Calculated properties

formula, symmetry, system, method, remark, result
InP, F-43m, "Fe replacing In at the coherent twin interface with (111) twin plane, rotational twin, charge state 0", HSE06 on r2SCAN geometries (VASP), not checked against measurements, "E_seg at the site nearest the fault plane, negative for binding -0.006 eV"
Pt, Fm-3m, substitutional Rh on the Pt site at the maximum of the generalized stacking fault energy (GSFE) curve for 1/6[11-2] slip on the (111) plane, DFT-r2SCAN, not checked against measurements; this method probably overstates the magnetism, segregation energy at the lowest-energy site near the fault (negative = bound) -0.020 eV; Δγ per 1% of sites (dilute random solution estimate) -1.1 mJ/m²
Ti, P63/mmc, substitutional Zr on the Ti site at the maximum of the generalized stacking fault energy (GSFE) curve for 1/3[-12-10] slip on the (10-10) plane, PBEsol on r2SCAN geometries, not checked against measurements, "E_seg at the site nearest the fault plane, negative for binding -0.208 eV"
BAs, F-43m, "Sc on B's site at the coherent twin boundary on (111), a rotation twin, charge 0", HSE06 on r2SCAN geometries (VASP), not checked against measurements; a lower structure may be missing, "E_seg at the site nearest the fault plane, negative for binding 0.076 eV; segregation energy at the lowest-energy site near the fault (negative = bound) -0.133 eV"
Ni in place of one Si atom in the top plane of the Si-terminated C49-TiSi2(021) surface, -, "axes a < c < b, Ni relaxes off the site", rev-vdW-DF2, this method missed its lab check on pure metals; the real surface would probably be partly covered by its own adatoms; reference state: not fully relaxed, segregation energy E_seg with respect to the same type of site at a depth of 5.4 Å (negative if this site is favoured) 0.05 eV
"Hf_Si in ScSi(010) (Sc-terminated, site depth 2.1 Å)", -, "axis convention c < a < b, Hf does not stay on the substitutional site", RPBE on rescaled rev-vdW-DF2 geometries, "the same calculation in rev-vdW-DF2 missed its lab check on pure metals; a host atom moved far off its site; reference state: run without spin, though it may be magnetic", segregation energy E_seg with respect to the same type of site at a depth of 5.4 Å (negative if this site is favoured) -0.66 eV
AlRh, Pm-3m, "Co_Rh at the (110) APB, R = 1/2[1-11], after in-plane sliding away from the ideal structure", DFT-r2SCAN, not checked against measurements, "E_seg at the site nearest the fault plane, negative for binding 0.110 eV; segregation energy at the lowest-energy site near the fault (negative = bound) 0.101 eV"